Calculated properties

ordered Hf₀.₂₅Zr₀.₂₅Ti₀.₅N (Pmmm), +1.6% (010) biaxial strain
functional: PBEsol
lowest optical-branch frequency at the BZ center (negative for an imaginary mode): 80.41 cm⁻¹

ordered Na₀.₅Li₀.₅C (Imm2), +2% (010) biaxial strain
functional: PBE+D4
remark: doubtful
lowest optical-branch frequency at the BZ center (negative for an imaginary mode): 186.0 cm⁻¹

In₂AlBi₃ (P3m1)
functional: MACE-MPA-0 (machine-learned potential)
lowest optical-branch frequency at the BZ center (negative for an imaginary mode): 24.72 cm⁻¹

KLiS2 (P3m1)
functional: PBEsol
lowest optical-branch frequency at the BZ center (negative for an imaginary mode): -109.3 cm⁻¹

ordered Hf₀.₅Ti₀.₅Ga₂ (Pmmm)
functional: PET-OMat-S (machine-learned potential)
lowest optical-branch frequency at the BZ center (negative for an imaginary mode): 61.95 cm⁻¹

Nb₂TiRe (P2/m), +2.4% biaxial strain parallel to (001), zero out-of-plane strain
functional: PET-OMAD-S (machine-learned potential)
lowest optical-branch frequency at the BZ center (negative for an imaginary mode): 135.1 cm⁻¹

CdHgSe2 (P3m1), -0.75% uniaxial strain along [1-100]
functional: PET-OMat-S (machine-learned potential)
lowest optical-branch frequency at the BZ center (negative for an imaginary mode): 28.64 cm⁻¹

PtNiSi₄ (R3̄m)
functional: PET-OMat-S (machine-learned potential)
lowest optical-branch frequency at the BZ center (negative for an imaginary mode): 54.64 cm⁻¹

Ga6PAs2Sb3 (P3m1), on the lattice of In6PAs2Sb3
functional: PBEsol
lowest optical-branch frequency at the BZ center (negative for an imaginary mode): 31.68 cm⁻¹

ordered Mg₀.₅Zn₀.₅Se (P3m1)
functional: LDA
lowest optical-branch frequency at the BZ center (negative for an imaginary mode): 37.80 cm⁻¹

α-Ta2C (P-3m1), -1.2% biaxial strain in the (0001) plane
functional: LDA
lowest optical-branch frequency at the BZ center (negative for an imaginary mode): 132.1 cm⁻¹

HfZr₂VO₈ (Amm2)
functional: CHGNet 0.3.0 (machine-learned potential)
lowest optical-branch frequency at the BZ center (negative for an imaginary mode): -197.1 cm⁻¹

ordered Sn₀.₅Ge₀.₂₅Si₀.₂₅Se₂ (Cmm2)
functional: MACE-MPA-0 (machine-learned potential)
lowest optical-branch frequency at the BZ center (negative for an imaginary mode): -74.49 cm⁻¹

ordered In₀.₅Ga₀.₅S (R3m), -1% (0001) biaxial strain
functional: MACE-MPA-0+D3(BJ) (machine-learned potential)
lowest optical-branch frequency at the BZ center (negative for an imaginary mode): 64.84 cm⁻¹

Ta2ZrN3 (P-6m2)
functional: PET-OMat-S (machine-learned potential)
lowest optical-branch frequency at the BZ center (negative for an imaginary mode): 58.79 cm⁻¹

ordered BaHf₀.₅Zr₀.₅O₃ (P4/mmm), -1% [110] uniaxial strain
functional: PBEsol
lowest optical-branch frequency at the BZ center (negative for an imaginary mode): 77.72 cm⁻¹
mean clamped-ion dielectric constant: 4.832
zero-frequency electronic refractive index (directional average): 2.198